GaB₃N₄ [Cm] by PET-OMAD-S (machine-learned potential) → volume per atom 7.2 Å³ per atom
Ti₂SiC [P4/mmm] by PBEsol → volume per atom 12.9 Å³ per atom
Cd4SeO3 [P-43m] by LAK → volume per atom 19.8 Å³ per atom
Y3LuB4 [Cm] by HSE06 → volume per atom 18.0 Å³ per atom
RhPt₃ [Pmmm] by r2SCAN+D3(BJ)-ATM → volume per atom 14.8 Å³ per atom
Ag2AuCu [P4/mmm] by r2SCAN+D3(BJ) → volume per atom 15.5 Å³ per atom
Y₃Ga₅O₄ [C2] by PBEsol → volume per atom 17.3 Å³ per atom
Ru2HfGe2 [I4/mmm] by HSE12s → volume per atom 16.2 Å³ per atom